Relaxed structures from a DFT study of Zn at the Σ11 (113)[1-10] symmetric tilt grain boundary in bcc Mo

They can include metastable forms and reference structures, such as a clean host or a free molecule. Learned potentials proposed many of the starting structures, and made any amorphous part.

A periodic cell (Mo167Zn), relaxed in r2SCAN with the first 24 atoms held:
168
Lattice="6.6838 7.3892 0 -6.6838 7.3892 0 0 0 27.1508" pbc="T T T"
Mo -1.114 4.393 0.204
Mo 3.342 4.393 0.204
Mo -5.57 7.175 0.159
Mo -1.114 7.175 0.159
Mo 3.342 7.175 0.159
Mo 1.114 11.782 0.204
Mo -1.114 1.754 0.411
Mo -3.342 9.143 0.411
Mo 1.114 9.143 0.411
Mo -3.342 6.43 1.465
Mo 1.114 6.43 1.465
Mo 5.57 6.43 1.465
Mo -3.342 3.718 1.669
Mo 1.114 3.717 1.669
Mo -1.114 11.107 1.669
Mo -5.57 8.432 25.178
Mo -1.114 8.432 25.178
Mo 3.342 8.432 25.178
Mo 1.114 3.627 25.896
Mo -1.114 11.016 25.896
Mo 3.342 11.016 25.896
Mo -3.342 6.364 26.037
Mo 1.114 6.364 26.037
Mo 5.57 6.364 26.037
Mo -5.57 8.52 2.288
Mo -1.114 8.521 2.287
Mo 3.342 8.521 2.288
Mo -1.114 5.723 2.754
Mo 3.341 5.722 2.754
Mo 1.113 13.112 2.755
Mo -1.115 3.08 3.09
Mo -3.343 10.47 3.09
Mo 1.113 10.47 3.089
Mo -3.341 7.799 3.66
Mo 1.115 7.798 3.66
Mo 5.57 7.799 3.66
Mo -3.342 5.055 4.15
Mo 1.114 5.054 4.152
Mo -1.115 12.444 4.151
Mo 1.115 2.416 4.576
Mo -1.112 9.805 4.575
Mo 3.343 9.805 4.576
Mo -5.569 7.099 5.079
Mo -1.113 7.1 5.079
Mo 3.342 7.1 5.079
Mo -1.113 4.415 5.554
Mo 3.343 4.415 5.554
Mo 1.114 11.804 5.554
Mo -1.113 1.748 6.002
Mo -3.34 9.138 6.003
Mo 1.115 9.138 6.001
Mo -3.339 6.443 6.488
Mo 1.117 6.442 6.489
Mo 5.571 6.443 6.488
Mo -3.339 3.751 6.974
Mo 1.116 3.75 6.976
Mo -1.112 11.14 6.974
Mo -5.568 8.458 7.45
Mo -1.11 8.457 7.45
Mo 3.343 8.457 7.451
Mo -1.111 5.755 7.94
Mo 3.344 5.755 7.94
Mo 1.117 13.144 7.938
Mo -1.11 3.091 8.395
Mo -3.338 10.48 8.395
Mo 1.118 10.482 8.394
Mo -3.338 7.803 8.851
Mo 1.117 7.802 8.853
Mo 5.572 7.802 8.851
Mo -3.338 5.085 9.364
Mo 1.116 5.084 9.373
Mo -1.113 12.475 9.364
Mo 1.117 2.453 9.813
Mo -1.111 9.852 9.812
Mo 3.347 9.851 9.812
Mo -5.566 7.093 10.252
Mo -1.108 7.094 10.257
Mo 3.342 7.094 10.257
Mo -1.105 4.425 10.9
Mo 3.341 4.426 10.9
Mo 1.119 11.819 10.898
Mo -1.115 1.774 11.192
Mo -3.332 9.163 11.192
Mo 1.118 9.167 11.185
Mo -3.329 6.36 11.606
Mo 1.117 6.361 11.628
Mo 5.565 6.359 11.606
Mo -3.342 3.779 12.319
Mo 1.118 3.768 12.323
Mo -1.107 11.169 12.318
Mo -5.566 8.413 12.461
Mo -1.087 8.427 12.471
Mo 3.323 8.427 12.471
Mo -3.321 7.608 13.739
Mo 1.119 7.59 13.741
Mo 5.557 7.606 13.738
Mo -1.12 2.991 13.773
Mo -3.33 10.382 13.772
Mo 1.118 10.391 13.778
Mo -1.117 5.636 13.922
Mo 3.35 5.636 13.916
Mo 1.117 13.023 14.018
Mo -5.565 8.365 15.033
Mo -1.102 8.351 15.062
Mo 3.34 8.352 15.062
Mo 1.117 3.626 15.232
Mo -1.111 11.073 15.238
Mo 3.344 11.072 15.238
Zn 1.115 6.218 15.894
Mo -3.335 6.274 15.873
Mo 5.569 6.274 15.873
Mo -1.116 1.688 16.325
Mo -3.333 9.077 16.326
Mo 1.117 9.071 16.323
Mo -1.065 4.363 16.63
Mo 3.299 4.362 16.629
Mo 1.117 11.72 16.654
Mo -5.567 7.006 17.242
Mo -1.122 7.002 17.26
Mo 3.356 7.003 17.258
Mo 1.118 2.345 17.724
Mo -1.12 9.761 17.717
Mo 3.355 9.76 17.717
Mo -3.341 4.988 18.147
Mo -1.111 12.377 18.147
Mo 1.115 4.972 18.199
Mo 1.116 7.687 18.623
Mo -3.332 7.701 18.65
Mo 5.565 7.7 18.651
Mo -1.117 2.99 19.124
Mo -3.335 10.38 19.124
Mo 1.117 10.386 19.126
Mo -1.114 5.661 19.578
Mo 3.345 5.661 19.578
Mo 1.116 13.05 19.567
Mo -5.568 8.363 20.071
Mo -1.111 8.36 20.066
Mo 3.341 8.359 20.066
Mo -1.11 11.047 20.546
Mo 3.342 11.046 20.547
Mo 1.116 3.652 20.554
Mo -3.338 6.34 21.022
Mo 1.115 6.345 21.031
Mo 5.568 6.34 21.022
Mo -1.111 1.651 21.504
Mo -3.341 9.04 21.504
Mo 1.116 9.035 21.497
Mo -1.111 4.317 21.965
Mo 3.34 4.316 21.965
Mo 1.115 11.707 21.968
Mo -5.569 6.99 22.424
Mo -1.114 6.994 22.424
Mo 3.344 6.994 22.424
Mo 1.115 2.322 22.947
Mo -1.112 9.71 22.938
Mo 3.342 9.711 22.939
Mo -3.343 4.946 23.382
Mo 1.114 4.948 23.378
Mo -1.113 12.335 23.382
Mo -3.342 7.7 23.832
Mo 1.114 7.703 23.832
Mo 5.569 7.7 23.832
Mo -1.115 2.981 24.465
Mo -3.342 10.37 24.466
Mo 1.113 10.368 24.466
Mo -1.113 5.625 24.766
Mo 3.343 5.625 24.765
Mo 1.114 13.014 24.766

A slab (Mo167Zn), relaxed in r2SCAN with the first 24 atoms held:
168
Lattice="6.6838 7.3892 0 -6.6838 7.3892 0 0 0 38.97" pbc="T T F"
Mo -5.569 8.437 18.043
Mo -1.113 8.437 18.043
Mo 3.343 8.437 18.043
Mo 1.115 3.625 18.766
Mo -1.113 11.015 18.766
Mo 3.343 11.015 18.766
Mo -3.341 6.361 18.899
Mo 1.115 6.361 18.899
Mo 5.571 6.361 18.899
Mo -1.113 4.411 20.211
Mo 3.343 4.411 20.211
Mo -5.569 7.198 20.186
Mo -1.113 7.197 20.186
Mo 3.343 7.198 20.186
Mo 1.115 11.8 20.211
Mo -1.113 1.77 20.384
Mo -3.341 9.159 20.384
Mo 1.115 9.159 20.384
Mo -3.341 6.44 21.475
Mo 1.115 6.44 21.475
Mo 5.571 6.44 21.475
Mo -3.341 3.725 21.682
Mo 1.115 3.724 21.682
Mo -1.113 11.114 21.682
Zn -3.346 7.678 6.431
Mo 1.13 7.744 6.507
Mo 5.549 7.743 6.506
Mo -1.128 2.911 6.94
Mo 1.121 10.3 6.939
Mo -3.347 10.382 6.955
Mo 3.34 5.603 7.361
Mo -1.17 5.66 7.368
Mo 1.167 13.047 7.37
Mo -5.626 8.32 7.724
Mo -1.064 8.32 7.723
Mo 3.34 8.342 7.703
Mo 1.115 3.638 8.167
Mo -1.117 11.026 8.166
Mo 3.341 10.984 8.168
Mo 1.113 6.346 8.599
Mo 5.567 6.345 8.598
Mo -3.343 6.306 8.667
Mo -3.343 9.065 9.091
Mo -1.11 1.689 9.16
Mo 1.109 9.079 9.16
Mo -1.1 4.369 9.603
Mo 3.341 4.38 9.621
Mo 1.099 11.758 9.602
Mo -5.572 7.049 10.102
Mo -1.112 7.049 10.102
Mo 3.341 7.04 10.103
Mo 1.118 2.328 10.551
Mo -1.12 9.717 10.551
Mo 3.341 9.718 10.562
Mo -3.342 5.003 11.024
Mo 1.113 5.003 11.038
Mo -1.115 12.392 11.038
Mo -3.344 7.688 11.509
Mo 1.106 7.683 11.514
Mo 5.575 7.683 11.514
Mo -1.118 2.986 12.003
Mo -3.342 10.37 11.989
Mo 1.117 10.375 12.003
Mo -1.119 5.668 12.462
Mo 3.341 5.669 12.469
Mo 1.117 13.058 12.461
Mo -5.573 8.364 12.944
Mo -1.112 8.363 12.944
Mo 3.342 8.357 12.946
Mo 1.114 3.653 13.4
Mo -1.115 11.042 13.4
Mo 3.341 11.04 13.416
Mo -3.342 6.34 13.874
Mo 1.115 6.345 13.881
Mo 5.57 6.344 13.882
Mo -1.113 1.651 14.371
Mo -3.341 9.041 14.365
Mo 1.112 9.04 14.37
Mo -1.113 4.321 14.838
Mo 3.342 4.322 14.836
Mo 1.113 11.711 14.838
Mo -5.569 6.999 15.293
Mo -1.114 6.999 15.293
Mo 3.342 7.001 15.295
Mo 1.116 2.325 15.81
Mo -1.115 9.714 15.81
Mo 3.343 9.714 15.808
Mo -3.342 4.946 16.25
Mo 1.114 4.943 16.244
Mo -1.115 12.333 16.244
Mo -3.342 7.697 16.691
Mo 1.114 7.699 16.694
Mo 5.571 7.699 16.694
Mo -1.115 2.979 17.334
Mo -3.342 10.367 17.333
Mo 1.114 10.369 17.333
Mo -1.113 5.626 17.64
Mo 3.343 5.627 17.64
Mo 1.115 13.016 17.64
Mo -5.568 8.527 22.313
Mo -1.112 8.527 22.312
Mo 3.344 8.527 22.312
Mo -1.113 5.727 22.773
Mo 3.342 5.727 22.774
Mo 1.114 13.116 22.773
Mo -1.113 3.088 23.094
Mo -3.341 10.477 23.094
Mo 1.115 10.477 23.093
Mo -3.341 7.812 23.676
Mo 1.115 7.812 23.676
Mo 5.571 7.812 23.676
Mo -3.341 5.069 24.159
Mo 1.115 5.069 24.159
Mo -1.113 12.458 24.159
Mo 1.116 2.427 24.593
Mo -1.112 9.816 24.593
Mo 3.344 9.816 24.593
Mo -5.568 7.113 25.1
Mo -1.112 7.113 25.1
Mo 3.344 7.113 25.1
Mo -1.113 4.42 25.574
Mo 3.342 4.42 25.574
Mo 1.114 11.81 25.574
Mo -1.112 1.758 26.015
Mo -3.34 9.147 26.015
Mo 1.116 9.147 26.015
Mo -3.34 6.45 26.493
Mo 1.116 6.45 26.493
Mo 5.572 6.45 26.492
Mo -3.34 3.766 26.972
Mo 1.116 3.766 26.972
Mo -1.112 11.155 26.972
Mo -5.568 8.459 27.46
Mo -1.112 8.459 27.46
Mo 3.344 8.459 27.46
Mo -1.112 5.78 27.945
Mo 3.344 5.78 27.945
Mo 1.116 13.169 27.945
Mo -1.112 3.105 28.415
Mo -3.34 10.495 28.415
Mo 1.116 10.495 28.415
Mo -3.339 7.829 28.869
Mo 1.117 7.828 28.869
Mo 5.572 7.828 28.868
Mo -3.34 5.156 29.365
Mo 1.116 5.156 29.365
Mo -1.112 12.545 29.365
Mo 1.116 2.474 29.816
Mo -1.112 9.863 29.816
Mo 3.344 9.863 29.816
Mo -5.569 7.132 30.364
Mo -1.113 7.132 30.364
Mo 3.343 7.132 30.364
Mo -1.113 4.404 30.817
Mo 3.343 4.404 30.817
Mo 1.115 11.793 30.817
Mo -1.113 1.719 31.27
Mo -3.341 9.108 31.27
Mo 1.115 9.108 31.27
Mo -3.341 6.388 31.605
Mo 1.115 6.388 31.605
Mo 5.571 6.388 31.605
Mo 1.114 3.687 32.036
Mo -1.114 11.076 32.036
Mo 3.342 11.076 32.036
Mo -5.57 8.513 32.46
Mo -1.114 8.513 32.46
Mo 3.342 8.513 32.46

A slab (Mo167Zn), relaxed in r2SCAN with the first 24 atoms held:
168
Lattice="6.6838 7.3892 0 -6.6838 7.3892 0 0 0 38.97" pbc="T T F"
Mo -5.569 8.437 18.043
Mo -1.113 8.437 18.043
Mo 3.343 8.437 18.043
Mo 1.115 3.625 18.766
Mo -1.113 11.015 18.766
Mo 3.343 11.015 18.766
Mo -3.341 6.361 18.899
Mo 1.115 6.361 18.899
Mo 5.571 6.361 18.899
Mo -1.113 4.411 20.211
Mo 3.343 4.411 20.211
Mo -5.569 7.198 20.186
Mo -1.113 7.197 20.186
Mo 3.343 7.198 20.186
Mo 1.115 11.8 20.211
Mo -1.113 1.77 20.384
Mo -3.341 9.159 20.384
Mo 1.115 9.159 20.384
Mo -3.341 6.44 21.475
Mo 1.115 6.44 21.475
Mo 5.571 6.44 21.475
Mo -3.341 3.725 21.682
Mo 1.115 3.724 21.682
Mo -1.113 11.114 21.682
Mo -3.285 7.677 6.541
Mo 1.064 7.678 6.54
Mo 5.573 7.696 6.507
Mo -1.108 2.798 6.933
Mo -3.342 10.311 6.947
Mo 1.12 10.312 6.949
Zn -1.112 5.617 7.195
Mo 3.348 5.598 7.376
Mo 1.118 12.988 7.376
Mo -5.55 8.319 7.69
Mo -1.111 8.349 7.726
Mo 3.33 8.319 7.691
Mo 1.082 3.634 8.157
Mo -1.109 11.024 8.161
Mo 3.383 11.025 8.155
Mo -3.348 6.367 8.633
Mo 1.129 6.367 8.63
Mo 5.575 6.36 8.627
Mo -3.344 9.091 9.15
Mo 1.126 9.091 9.149
Mo -1.108 1.664 9.158
Mo -1.109 4.368 9.632
Mo 3.345 4.368 9.608
Mo 1.121 11.758 9.61
Mo -5.557 7.042 10.101
Mo -1.11 7.014 10.074
Mo 3.337 7.043 10.099
Mo 1.123 2.327 10.543
Mo 3.343 9.716 10.542
Mo -1.11 9.719 10.559
Mo -3.335 5 11.042
Mo 1.115 5.001 11.043
Mo -1.111 12.391 11.035
Mo -3.337 7.682 11.519
Mo 1.116 7.683 11.519
Mo 5.574 7.689 11.527
Mo -1.11 2.987 11.993
Mo -3.339 10.374 12.01
Mo 1.118 10.374 12.01
Mo -1.11 5.672 12.474
Mo 3.34 5.663 12.463
Mo 1.122 13.052 12.463
Mo -5.571 8.362 12.941
Mo -1.11 8.354 12.932
Mo 3.351 8.362 12.941
Mo 1.114 3.651 13.395
Mo -1.111 11.044 13.405
Mo 3.348 11.04 13.395
Mo -3.339 6.346 13.883
Mo 1.117 6.347 13.883
Mo 5.574 6.341 13.878
Mo -1.111 1.656 14.383
Mo -3.338 9.045 14.371
Mo 1.117 9.045 14.371
Mo -1.112 4.319 14.834
Mo 3.344 4.323 14.842
Mo 1.117 11.713 14.842
Mo -5.567 6.999 15.293
Mo -1.112 7.004 15.296
Mo 3.344 6.999 15.292
Mo 1.116 2.324 15.809
Mo -1.111 9.712 15.807
Mo 3.344 9.713 15.809
Mo -3.34 4.942 16.244
Mo 1.115 4.943 16.244
Mo -1.113 12.334 16.246
Mo -3.34 7.7 16.696
Mo 1.115 7.7 16.696
Mo 5.572 7.696 16.689
Mo -1.114 2.981 17.342
Mo -3.34 10.369 17.335
Mo 1.113 10.369 17.334
Mo -1.113 5.626 17.638
Mo 3.343 5.628 17.642
Mo 1.116 13.018 17.643
Mo -5.568 8.526 22.313
Mo -1.112 8.527 22.312
Mo 3.344 8.527 22.313
Mo -1.113 5.727 22.773
Mo 3.342 5.727 22.773
Mo 1.114 13.116 22.773
Mo -1.113 3.087 23.093
Mo -3.341 10.477 23.094
Mo 1.115 10.477 23.093
Mo -3.341 7.812 23.676
Mo 1.115 7.812 23.676
Mo 5.571 7.812 23.677
Mo -3.341 5.069 24.159
Mo 1.115 5.069 24.159
Mo -1.112 12.458 24.159
Mo 1.116 2.427 24.593
Mo -1.112 9.816 24.593
Mo 3.344 9.816 24.593
Mo -5.568 7.112 25.101
Mo -1.112 7.113 25.1
Mo 3.344 7.113 25.1
Mo -1.113 4.42 25.574
Mo 3.343 4.42 25.574
Mo 1.115 11.809 25.574
Mo -1.112 1.758 26.015
Mo -3.34 9.147 26.015
Mo 1.116 9.147 26.015
Mo -3.34 6.45 26.492
Mo 1.116 6.45 26.492
Mo 5.572 6.45 26.493
Mo -3.34 3.766 26.972
Mo 1.116 3.765 26.972
Mo -1.112 11.155 26.972
Mo -5.568 8.459 27.46
Mo -1.112 8.459 27.46
Mo 3.344 8.459 27.46
Mo -1.112 5.78 27.945
Mo 3.344 5.78 27.945
Mo 1.116 13.169 27.945
Mo -1.112 3.105 28.415
Mo -3.34 10.494 28.415
Mo 1.116 10.494 28.415
Mo -3.339 7.828 28.869
Mo 1.117 7.828 28.869
Mo 5.573 7.828 28.868
Mo -3.34 5.155 29.365
Mo 1.116 5.155 29.365
Mo -1.112 12.545 29.365
Mo 1.116 2.473 29.816
Mo -1.112 9.863 29.816
Mo 3.344 9.863 29.816
Mo -5.569 7.132 30.364
Mo -1.113 7.132 30.364
Mo 3.343 7.132 30.364
Mo -1.113 4.404 30.817
Mo 3.343 4.404 30.817
Mo 1.115 11.793 30.817
Mo -1.112 1.719 31.27
Mo -3.34 9.108 31.27
Mo 1.115 9.108 31.27
Mo -3.34 6.388 31.605
Mo 1.116 6.388 31.605
Mo 5.571 6.388 31.605
Mo 1.115 3.686 32.036
Mo -1.113 11.076 32.036
Mo 3.343 11.076 32.036
Mo -5.569 8.512 32.46
Mo -1.113 8.512 32.46
Mo 3.342 8.512 32.46

A slab (Mo168Zn), relaxed in r2SCAN with the first 24 atoms held:
169
Lattice="6.6838 7.3892 0 -6.6838 7.3892 0 0 0 38.97" pbc="T T F"
Mo -5.569 8.437 18.043
Mo -1.113 8.437 18.043
Mo 3.343 8.437 18.043
Mo 1.115 3.625 18.766
Mo -1.113 11.015 18.766
Mo 3.343 11.015 18.766
Mo -3.341 6.361 18.899
Mo 1.115 6.361 18.899
Mo 5.571 6.361 18.899
Mo -1.113 4.411 20.211
Mo 3.343 4.411 20.211
Mo -5.569 7.198 20.186
Mo -1.113 7.197 20.186
Mo 3.343 7.198 20.186
Mo 1.115 11.8 20.211
Mo -1.113 1.77 20.384
Mo -3.341 9.159 20.384
Mo 1.115 9.159 20.384
Mo -3.341 6.44 21.475
Mo 1.115 6.44 21.475
Mo 5.571 6.44 21.475
Mo -3.341 3.725 21.682
Mo 1.115 3.724 21.682
Mo -1.113 11.114 21.682
Mo -3.343 7.73 6.513
Mo 1.113 7.73 6.513
Mo 5.569 7.73 6.513
Mo -1.115 2.903 6.932
Mo -3.343 10.292 6.932
Mo 1.113 10.292 6.932
Mo -1.115 5.602 7.366
Mo 3.341 5.602 7.366
Mo 1.113 12.991 7.366
Mo -5.57 8.328 7.699
Mo -1.114 8.328 7.699
Mo 3.342 8.328 7.699
Mo 1.115 3.622 8.157
Mo -1.113 11.011 8.157
Mo 3.343 11.011 8.157
Mo -3.341 6.352 8.604
Mo 1.115 6.352 8.604
Mo 5.57 6.352 8.604
Mo -1.112 1.693 9.157
Mo -3.34 9.082 9.157
Mo 1.116 9.082 9.157
Mo -1.112 4.374 9.605
Mo 3.344 4.373 9.605
Mo 1.116 11.763 9.605
Mo -5.568 7.045 10.102
Mo -1.112 7.045 10.102
Mo 3.343 7.045 10.102
Mo 1.115 2.326 10.552
Mo -1.113 9.715 10.552
Mo 3.343 9.715 10.552
Mo -3.341 5 11.035
Mo 1.115 5 11.035
Mo -1.113 12.389 11.035
Mo -3.341 7.68 11.515
Mo 1.115 7.681 11.515
Mo 5.57 7.681 11.515
Mo -1.113 2.986 12.008
Mo -3.341 10.375 12.008
Mo 1.115 10.375 12.008
Mo -1.113 5.664 12.464
Mo 3.342 5.664 12.464
Mo 1.114 13.054 12.464
Mo -5.569 8.361 12.944
Mo -1.113 8.361 12.944
Mo 3.343 8.361 12.944
Mo 1.115 3.651 13.4
Mo -1.113 11.04 13.4
Mo 3.343 11.04 13.4
Mo -3.341 6.344 13.88
Mo 1.115 6.344 13.88
Mo 5.571 6.344 13.88
Mo -1.113 1.652 14.368
Mo -3.341 9.041 14.368
Mo 1.115 9.041 14.368
Mo -1.113 4.322 14.841
Mo 3.343 4.322 14.841
Mo 1.115 11.711 14.841
Mo -5.569 6.999 15.293
Mo -1.113 7 15.293
Mo 3.343 6.999 15.293
Mo 1.115 2.323 15.811
Mo -1.113 9.713 15.811
Mo 3.343 9.713 15.811
Mo -3.342 4.943 16.244
Mo 1.114 4.943 16.243
Mo -1.114 12.332 16.243
Mo -3.341 7.697 16.695
Mo 1.115 7.697 16.695
Mo 5.57 7.697 16.695
Mo -1.114 2.978 17.333
Mo -3.342 10.368 17.333
Mo 1.114 10.368 17.334
Mo -1.113 5.627 17.643
Mo 3.343 5.626 17.643
Mo 1.115 13.016 17.643
Mo -5.567 8.527 22.312
Mo -1.112 8.527 22.312
Mo 3.344 8.527 22.311
Mo -1.112 5.727 22.773
Mo 3.342 5.727 22.773
Mo 1.114 13.116 22.773
Mo -1.112 3.087 23.094
Mo -3.341 10.476 23.093
Mo 1.115 10.477 23.095
Mo -3.341 7.809 23.674
Mo 1.115 7.812 23.675
Mo 5.571 7.811 23.676
Mo -3.34 5.067 24.157
Mo 1.116 5.069 24.158
Mo -1.112 12.458 24.157
Mo 1.118 2.425 24.594
Mo -1.113 9.814 24.593
Mo 3.344 9.813 24.592
Mo -5.568 7.111 25.099
Mo -1.112 7.111 25.098
Mo 3.345 7.112 25.1
Mo -1.112 4.415 25.569
Mo 3.343 4.422 25.573
Mo 1.114 11.804 25.569
Mo -1.111 1.755 26.014
Mo -3.339 9.148 26.014
Mo 1.116 9.144 26.014
Mo -3.34 6.445 26.489
Mo 1.115 6.45 26.494
Mo 5.573 6.449 26.494
Mo -3.339 3.761 26.97
Mo 1.116 3.768 26.97
Mo -1.111 11.158 26.97
Mo -5.564 8.46 27.463
Mo -1.115 8.46 27.462
Mo 3.344 8.455 27.461
Mo -1.11 5.785 27.951
Mo 3.344 5.778 27.953
Mo 1.115 13.174 27.952
Mo -1.11 3.103 28.413
Mo -3.34 10.497 28.407
Mo 1.114 10.492 28.413
Mo -3.339 7.823 28.862
Mo 1.115 7.829 28.872
Mo 5.575 7.829 28.872
Mo -3.34 5.15 29.363
Mo 1.119 5.154 29.366
Mo -1.115 12.543 29.366
Mo 1.112 2.474 29.807
Mo -1.107 9.863 29.807
Mo 3.344 9.851 29.817
Mo -5.577 7.115 30.359
Mo -1.104 7.115 30.36
Mo 3.343 7.139 30.368
Mo -1.129 4.404 30.807
Mo 3.344 4.424 30.843
Mo 1.132 11.795 30.808
Mo -3.34 9.095 31.226
Mo -1.111 1.717 31.278
Mo 1.113 9.107 31.279
Mo -3.339 6.36 31.584
Mo 1.081 6.388 31.601
Mo 5.609 6.389 31.602
Mo 3.343 11.061 32.036
Mo 1.099 3.694 32.067
Mo -1.099 11.085 32.067
Mo 3.343 8.511 32.467
Mo -5.534 8.594 32.485
Mo -1.147 8.596 32.485
Zn -3.341 10.448 33.462
